near-interface Si dangling bond backed by three O, SiO2 on Si0.75Ge0.25(110) strained to Si, 4.3 Å into the amorphous SiO2 from interface 2, total charge 0, reaction: Si• + H2 → Si-H + H / r²SCAN (remark: one path at one site in one model; the products have a lower arrangement; the same calculation in HSE06 missed its lab check) / energy change from the isolated neutral dangling bond and gaseous H2 to the final state 0.48 eV